Computed values

With SevenNet-0 (machine-learned potential), we obtain for InGa2AlSe6 in Cm (remark: doubtful: it relaxed to a cell whose proportions differ from the given one's by over 8%) a modulus of rigidity (Hill average) of 8.76 GPa, a Young's modulus (Voigt–Reuss–Hill average) of 21.44 GPa, a ν (Hill average) of 0.224, a longitudinal wave velocity of the polycrystalline aggregate of 2.326 km s⁻¹, a polycrystalline transverse sound velocity of 1.388 km s⁻¹ and a θ_D from elastic constants of 151.4 K.

With PET-MAD-S 1.6 (machine-learned potential), we obtain for triclinic CdVBiO6 in #2 a modulus of rigidity (Hill average) of 39.43 GPa, a Young's modulus (Voigt–Reuss–Hill average) of 102.8 GPa, a ν (Hill average) of 0.303, a longitudinal wave velocity of the polycrystalline aggregate of 4.629 km s⁻¹, a polycrystalline transverse sound velocity of 2.459 km s⁻¹ and a θ_D from elastic constants of 345.7 K.

Calculations on zinc-blende InAs in F-43m with PET-MAD-S 1.6 (machine-learned potential) yield a modulus of rigidity (Hill average) of 23.46 GPa, a Young's modulus (Voigt–Reuss–Hill average) of 61.63 GPa, an elastic stiffness constant C11 of 74.41 GPa, an elastic stiffness constant C12 of 45.51 GPa, an elastic stiffness constant C44 of 32.46 GPa and a ν (Hill average) of 0.314. Measurements on it find a shear modulus of 28 GPa, a Young's modulus of 74 GPa, a C11 of 83.4 GPa (single crystal, 293 K, ultrasonic), a C12 of 45.3 GPa (cubic, 298 K), a C44 of 39.59 GPa (single crystal, 293 K) and a Poisson's ratio of 0.3.

Calculations on B1 CdS with DFT-r2SCAN yield a modulus of rigidity (Hill average) of 37.15 GPa, a Young's modulus (Voigt–Reuss–Hill average) of 96.92 GPa, an elastic stiffness constant C11 of 134.7 GPa, an elastic stiffness constant C12 of 56.60 GPa and an elastic stiffness constant C44 of 35.94 GPa. When CdS (P63mc) is measured, the Young's modulus is 45 GPa. When CdS (hexagonal, P63mc) is measured, the shear modulus is 15 GPa (293 K, polycrystal average from single-crystal data).

With PET-MAD-S 1.6 (machine-learned potential), we obtain for monoclinic HfZr2TiSi8 in #8 a modulus of rigidity (Hill average) of 92.69 GPa and a Young's modulus (Voigt–Reuss–Hill average) of 223.3 GPa.

With MACE-MPA-0 (machine-learned potential), we obtain for tetragonal Cs5Sr2As3 in #139 a modulus of rigidity (Hill average) of 11.01 GPa, a Young's modulus (Voigt–Reuss–Hill average) of 27.28 GPa, an elastic stiffness constant C11 of 31.65 GPa, an elastic stiffness constant C12 of 14.39 GPa, an elastic stiffness constant C13 of 8.60 GPa and an elastic stiffness constant C33 of 31.06 GPa.

With PET-OMAD-S (machine-learned potential), we obtain for monoclinic CdC2Se2 in #7 a modulus of rigidity (Hill average) of 29.04 GPa and a Young's modulus (Voigt–Reuss–Hill average) of 75.49 GPa.

With SevenNet-l3i5 (machine-learned potential), we obtain for tetragonal Ba2RuTaO6 in #123 a modulus of rigidity (Hill average) of 75.40 GPa, a Young's modulus (Voigt–Reuss–Hill average) of 195.7 GPa, an elastic stiffness constant C11 of 292.0 GPa, an elastic stiffness constant C12 of 114.7 GPa, an elastic stiffness constant C13 of 107.0 GPa and an elastic stiffness constant C33 of 222.8 GPa.

Calculations on trigonal Mg4Se3Te in #156 with SevenNet-0 (machine-learned potential) yield a modulus of rigidity (Hill average) of 15.64 GPa, a Young's modulus (Voigt–Reuss–Hill average) of 41.64 GPa, an elastic stiffness constant C11 of 64.34 GPa, an elastic stiffness constant C12 of 32.40 GPa, an elastic stiffness constant C13 of 27.39 GPa and an elastic stiffness constant C33 of 66.26 GPa.

With DFT (LDA), we obtain for trigonal SnSi2 in #156 a modulus of rigidity (Hill average) of 47.64 GPa, a Young's modulus (Voigt–Reuss–Hill average) of 117.5 GPa, an elastic stiffness constant C11 of 141.1 GPa, an elastic stiffness constant C12 of 42.15 GPa and an elastic stiffness constant C13 of 34.62 GPa.

Calculations on Zr2CAl MAX phase with SevenNet-0 (machine-learned potential) yield a modulus of rigidity (Hill average) of 45.44 GPa, a Young's modulus (Voigt–Reuss–Hill average) of 121.1 GPa, an elastic stiffness constant C11 of 169.7 GPa, an elastic stiffness constant C12 of 80.73 GPa, an elastic stiffness constant C13 of 99.00 GPa and an elastic stiffness constant C33 of 198.2 GPa.

Calculations on rhombohedral Zr5SiN8 in #166 with PET-OMat-S (machine-learned potential) yield a modulus of rigidity (Hill average) of 76.62 GPa, a Young's modulus (Voigt–Reuss–Hill average) of 203.1 GPa, an elastic stiffness constant C11 of 353.6 GPa, an elastic stiffness constant C12 of 135.7 GPa, an elastic stiffness constant C13 of 114.2 GPa and an elastic stiffness constant C33 of 312.4 GPa.

With DFT-PBEsol, we obtain for Sn3As4 in P-43m a modulus of rigidity (Hill average) of 23.03 GPa, a Young's modulus (Voigt–Reuss–Hill average) of 58.57 GPa, an elastic stiffness constant C11 of 62.83 GPa, an elastic stiffness constant C12 of 32.69 GPa and an elastic stiffness constant C44 of 30.61 GPa.

Calculations on NaMgBi in P4/nmm with PBEsol+D3(BJ)-ATM yield a modulus of rigidity (Hill average) of 14.82 GPa, a Young's modulus (Voigt–Reuss–Hill average) of 38.05 GPa, an elastic stiffness constant C11 of 66.49 GPa, an elastic stiffness constant C12 of 7.92 GPa and an elastic stiffness constant C13 of 15.49 GPa.

With DFT (LDA), we obtain for trigonal Ge3S2Se in #164 a modulus of rigidity (Hill average) of 53.62 GPa, a Young's modulus (Voigt–Reuss–Hill average) of 129.5 GPa, an elastic stiffness constant C11 of 141.8 GPa, an elastic stiffness constant C12 of 29.64 GPa, an elastic stiffness constant C13 of 50.77 GPa and an elastic stiffness constant C33 of 119.4 GPa.

With DFT-PBEsol, we obtain for half-Heusler ScPdSb in F-43m a modulus of rigidity (Hill average) of 51.23 GPa, a Young's modulus (Voigt–Reuss–Hill average) of 133.3 GPa, an elastic stiffness constant C11 of 164.9 GPa, an elastic stiffness constant C12 of 85.36 GPa and an elastic stiffness constant C44 of 60.68 GPa.

With PET-OMat-S+D3(BJ) (machine-learned potential), we obtain for tetragonal BaSr2PAs in #99 a modulus of rigidity (Hill average) of 4.26 GPa, a Young's modulus (Voigt–Reuss–Hill average) of 12.05 GPa, an elastic stiffness constant C11 of 40.06 GPa, an elastic stiffness constant C12 of 10.54 GPa, an elastic stiffness constant C13 of 19.63 GPa and an elastic stiffness constant C33 of 30.36 GPa.

With DFT (LDA), we obtain for half-Heusler ScNiSb a modulus of rigidity (Hill average) of 78.89 GPa, a Young's modulus (Voigt–Reuss–Hill average) of 197.3 GPa, an elastic stiffness constant C11 of 240.8 GPa, an elastic stiffness constant C12 of 77.09 GPa and an elastic stiffness constant C44 of 76.97 GPa.

Calculations on trigonal Al3NP2 in #156 (fixed Ga3NP2 cell) with PET-MAD-S 1.6 (machine-learned potential) yield a modulus of rigidity (Hill average) of 52.55 GPa, a Young's modulus (Voigt–Reuss–Hill average) of 132.7 GPa, an elastic stiffness constant C11 of 149.8 GPa, an elastic stiffness constant C12 of 57.36 GPa, an elastic stiffness constant C13 of 50.78 GPa and an elastic stiffness constant C33 of 232.6 GPa.

With EAM (force field), we obtain for trigonal TiCuAl in #156 a modulus of rigidity (Hill average) of 32.92 GPa, a Young's modulus (Voigt–Reuss–Hill average) of 87.95 GPa, an elastic stiffness constant C11 of 148.0 GPa, an elastic stiffness constant C12 of 70.16 GPa, an elastic stiffness constant C13 of 52.33 GPa and an elastic stiffness constant C33 of 157.9 GPa.

With MACE-MPA-0 (machine-learned potential), we obtain for wurtzite SiGe in P63mc a modulus of rigidity (Hill average) of 46.43 GPa, a Young's modulus (Voigt–Reuss–Hill average) of 116.0 GPa, an elastic stiffness constant C11 of 139.2 GPa, an elastic stiffness constant C12 of 52.45 GPa, an elastic stiffness constant C13 of 35.42 GPa and an elastic stiffness constant C33 of 170.1 GPa.

With DFT (LDA), we obtain for hexagonal MoSn2 in #180 (fixed MoPb2 cell) a modulus of rigidity (Hill average) of 48.97 GPa, a Young's modulus (Voigt–Reuss–Hill average) of 121.0 GPa, an elastic stiffness constant C11 of 118.7 GPa, an elastic stiffness constant C12 of 33.53 GPa, an elastic stiffness constant C13 of 54.85 GPa and an elastic stiffness constant C33 of 189.3 GPa.

With DFT (LDA), we obtain for In2PAs in P3m1 (remark: doubtful) a modulus of rigidity (Hill average) of 26.15 GPa, a Young's modulus (Voigt–Reuss–Hill average) of 68.56 GPa, an elastic stiffness constant C11 of 100.8 GPa, an elastic stiffness constant C12 of 51.91 GPa, an elastic stiffness constant C13 of 32.53 GPa and an elastic stiffness constant C33 of 109.5 GPa.

With RPBE, we obtain for GeS in R3m (remark: doubtful: it relaxed to a cell whose proportions differ from the given one's by over 8%) a modulus of rigidity (Hill average) of 14.43 GPa, a Young's modulus (Voigt–Reuss–Hill average) of 35.12 GPa, an elastic stiffness constant C11 of 80.79 GPa, an elastic stiffness constant C12 of 26.58 GPa and an elastic stiffness constant C13 of 17.75 GPa.